DFT results

Task: estimate the DFT (r2SCAN) result for Ge$_{0.38}$S$_{0.33}$Te$_{0.29}$ glass (remark: a learned potential made the glass).
Answer: ε$_s$ 16.1

Task: estimate the DFT (r2SCAN) result for Al$_{0.63}$Y$_{0.2}$Hf$_{0.17}$O$_{1.59}$ glass (remark: a learned potential made the glass).
Answer: ε$_s$ 12.2

Task: estimate the DFT (r2SCAN) result for B$_{0.5}$Si$_{0.31}$P$_{0.19}$O$_{1.85}$ glass (remark: a learned potential made the glass).
Answer: ε$_s$ 3.90

Task: estimate the DFT (r2SCAN) result for hafnium aluminum oxynitride glass (Al/(Hf+Al) = 0.1, N/(N+O) = 0.45) (remark: a learned potential made the glass).
Answer: ε$_s$ 22.8